{"formula": "O5 Sn1 W1", "sg": "P-1, triclinic", "xc": "r2SCAN+rVV10", "density [g/cm3]": 7.49}
{"formula": "As1 B5 N4", "sg": "P2_1/c, monoclinic", "xc": "r2SCAN+rVV10", "density [g/cm3]": 2.72, "energy relative to competing phases [meV atom⁻¹]": 94, "atomisation energy per atom [eV atom⁻¹]": 6.43}
{"formula": "Bi3 Ga1 Se6", "sg": "Pnma, orthorhombic", "xc": "r2SCAN+rVV10", "density [g/cm3]": 6.88, "energy relative to competing phases [meV atom⁻¹]": 12, "atomisation energy per atom [eV atom⁻¹]": 3.18}
{"formula": "GdY3RuI5", "sg": "P42/nnm", "xc": "DFT-r2SCAN", "density [g/cm3]": 5.49, "energy relative to competing phases [meV atom⁻¹]": 5, "atomisation energy per atom [eV atom⁻¹]": 4.17}
{"formula": "Ca1 Sc5 V3", "sg": "P6_3/mcm, hexagonal", "xc": "DFT-r2SCAN", "density [g/cm3]": 3.38, "energy relative to competing phases [meV atom⁻¹]": 199, "atomisation energy per atom [eV atom⁻¹]": 3.83, "DOS at the Fermi level [per eV per atom]": 0.81}
{"formula": "Nb1 O2 Sr1", "sg": "P-1, triclinic", "xc": "DFT-r2SCAN", "density [g/cm3]": 5.61, "energy relative to competing phases [meV atom⁻¹]": 77, "atomisation energy per atom [eV atom⁻¹]": 6.09, "DOS at the Fermi level [per eV per atom]": 0.15}
{"formula": "Se5 Si1 V2", "sg": "C2/m, monoclinic", "xc": "r2SCAN+rVV10", "density [g/cm3]": 4.90, "energy relative to competing phases [meV atom⁻¹]": 44, "atomisation energy per atom [eV atom⁻¹]": 4.30, "DOS at the Fermi level [per eV per atom]": 0.19}
{"formula": "P1 Se3 Y1", "sg": "P-1, triclinic", "xc": "r2SCAN+rVV10", "density [g/cm3]": 4.63, "energy relative to competing phases [meV atom⁻¹]": 102, "atomisation energy per atom [eV atom⁻¹]": 4.25}
{"formula": "Au1 Cr1 F7", "sg": "P-1, triclinic", "xc": "r2SCAN+U+rVV10", "density [g/cm3]": 5.62, "energy relative to competing phases [meV atom⁻¹]": 46}
{"formula": "Cu2TiO3(SeO3)", "sg": "P-1", "xc": "r2SCAN+rVV10", "density [g/cm3]": 4.85, "energy relative to competing phases [meV atom⁻¹]": 30, "atomisation energy per atom [eV atom⁻¹]": 4.86}
{"formula": "Hf1 La2 O5", "sg": "C2/c, monoclinic", "xc": "DFT-r2SCAN", "density [g/cm3]": 7.85, "atomisation energy per atom [eV atom⁻¹]": 7.32}
{"formula": "Cr3 Sn5 Y2", "sg": "Pmmn, orthorhombic", "xc": "DFT-r2SCAN", "density [g/cm3]": 6.88, "energy relative to competing phases [meV atom⁻¹]": 59, "atomisation energy per atom [eV atom⁻¹]": 3.83, "DOS at the Fermi level [per eV per atom]": 0.41}
{"formula": "Cr7 Ge1", "sg": "P4/mmm, tetragonal", "xc": "DFT-r2SCAN", "density [g/cm3]": 6.92, "energy relative to competing phases [meV atom⁻¹]": 69, "atomisation energy per atom [eV atom⁻¹]": 3.47, "DOS at the Fermi level [per eV per atom]": 0.48}
{"formula": "Hf1 O6 Ru1 Zn1", "sg": "P4_2nm, tetragonal", "xc": "DFT-r2SCAN", "density [g/cm3]": 7.16, "energy relative to competing phases [meV atom⁻¹]": 113, "atomisation energy per atom [eV atom⁻¹]": 5.40, "DOS at the Fermi level [per eV per atom]": 0.26}
{"formula": "CsCl-type RuSi", "sg": "Pm-3m", "xc": "DFT-r2SCAN", "density [g/cm3]": 8.67, "atomisation energy per atom [eV atom⁻¹]": 6.13, "DOS at the Fermi level [per eV per atom]": 0.12, "measured": "density 8.5 g/cm³ (β, B2)"}
{"formula": "Co1 N4 Ta1 Zn3", "sg": "Pm, monoclinic", "xc": "DFT-r2SCAN", "density [g/cm3]": 6.33, "energy relative to competing phases [meV atom⁻¹]": 78, "atomisation energy per atom [eV atom⁻¹]": 4.43, "DOS at the Fermi level [per eV per atom]": 0.09}
{"formula": "Se5 Sn1 W1 Zn1", "sg": "C2, monoclinic", "xc": "r2SCAN+rVV10", "density [g/cm3]": 6.49, "energy relative to competing phases [meV atom⁻¹]": 53, "atomisation energy per atom [eV atom⁻¹]": 3.93}
{"formula": "Al1 Ni2 W1", "sg": "P-1, triclinic", "xc": "DFT-r2SCAN", "density [g/cm3]": 10.85, "energy relative to competing phases [meV atom⁻¹]": 86, "atomisation energy per atom [eV atom⁻¹]": 5.52, "DOS at the Fermi level [per eV per atom]": 0.57}
{"formula": "Ba1 Cu2 O3", "sg": "I4_1/amd, tetragonal", "xc": "DFT-r2SCAN", "density [g/cm3]": 6.02, "energy relative to competing phases [meV atom⁻¹]": 40, "atomisation energy per atom [eV atom⁻¹]": 4.52}
{"formula": "SrC2", "sg": "C2/m", "xc": "DFT-r2SCAN", "density [g/cm3]": 3.61, "energy relative to competing phases [meV atom⁻¹]": 68, "atomisation energy per atom [eV atom⁻¹]": 5.76, "measured": "SrC2 (I4/mmm): density 3.19 g/cm³ (pycnometry)"}
{"formula": "N2 Nb1 Sc1", "sg": "P6_3/mmc, hexagonal", "case": "treated as non-magnetic", "xc": "DFT-r2SCAN", "density [g/cm3]": 6.38, "atomisation energy per atom [eV atom⁻¹]": 6.88}
{"formula": "Co1 Fe3 In3 O12 Sn1", "sg": "Cmc2_1, orthorhombic", "xc": "r2SCAN+U", "density [g/cm3]": 6.18, "energy relative to competing phases [meV atom⁻¹]": 29}
{"formula": "Al1 Ga1 Sb1 Se1", "sg": "P-3m1, trigonal", "xc": "r2SCAN+rVV10", "density [g/cm3]": 4.61, "energy relative to competing phases [meV atom⁻¹]": 87, "atomisation energy per atom [eV atom⁻¹]": 3.50, "DOS at the Fermi level [per eV per atom]": 0.03}
{"formula": "Si3 Sr3 Y2", "sg": "Pc, monoclinic", "xc": "DFT-r2SCAN", "density [g/cm3]": 3.59, "energy relative to competing phases [meV atom⁻¹]": 35, "atomisation energy per atom [eV atom⁻¹]": 4.04, "DOS at the Fermi level [per eV per atom]": 0.36}